{"formula": "CaCu2O3", "sg": "Pmmn", "case": "+3% uniaxial strain along [100]", "xc": "DFT (r2SCAN)", "distance from Cu to its farthest first-shell neighbor [Å]": 2.101, "mean strain normal to the load axis [%]": -1.101}
{"formula": "Ru6CuRhAl16", "sg": "C2/m", "case": "+1% biaxial strain in the (001) plane", "xc": "DFT (r2SCAN)", "distance from Cu to its farthest first-shell neighbor [Å]": 3.201, "lattice strain Δd/d_0 of the (001) planes [%]": -0.890}
{"formula": "Y4CoCuS2", "sg": "Amm2", "case": "+1.5% biaxial strain in the (001) plane", "xc": "DFT (r2SCAN)", "distance from Cu to its farthest first-shell neighbor [Å]": 2.483, "lattice strain Δd/d_0 of the (001) planes [%]": -1.029}
{"formula": "wurtzstannite Cu2ZnGeS4", "xc": "DFT (r2SCAN)", "distance from Cu to its farthest first-shell neighbor [Å]": 2.304}
{"formula": "Pd6CuAuIn2", "sg": "P-1", "case": "+1.6% biaxial strain in the (001) plane", "xc": "DFT (r2SCAN)", "distance from Cu to its farthest first-shell neighbor [Å]": 3.081, "lattice strain Δd/d_0 of the (001) planes [%]": -1.403}
{"formula": "Pt8Cu3AgGa4", "sg": "Immm", "case": "at 10 GPa", "xc": "DFT (r2SCAN)", "distance from Cu to its farthest first-shell neighbor [Å]": 2.925, "ΔV/V_0 [%]": -4.202}
{"formula": "Co9Cu5", "sg": "Amm2", "case": "+2.4% biaxial strain in the (001) plane", "xc": "DFT (PBEsol)", "distance from Cu to its farthest first-shell neighbor [Å]": 2.548, "lattice strain Δd/d_0 of the (001) planes [%]": -1.997}
{"formula": "CuAg5", "sg": "Cmmm", "xc": "DFT (r2SCAN)", "distance from Cu to its farthest first-shell neighbor [Å]": 2.857}